1. amorphous HfO2 (6.7 OH per nm²) after substitution of F for OH at 5.0 per nm², recoil ejection of HfF from the surface, kick along the outward normal to the group HfF as a whole with ligands that it shared with its neighbours, which has 5 Hf-O and 1 F-Hf bonds to the surface and whose Hf lies 4.36 Å below the highest atom, 1.19 nm² cell at 0 K: DFT-r2SCAN (remark: not checked against measurements; a learned potential made the glass) unrelaxed binding energy of HfF (cost of removal as a neutral unit, all atoms fixed) 19.92 eV